According to MS2, In₃ZrHf₂C₆ [P2/m, no. 10] (remark: doubtful: it includes the strain energy of another functional's geometry) has a ΔE_mix vs. P2/m ZrInC₂ and P2/m HfInC₂ of -2.096 meV atom⁻¹.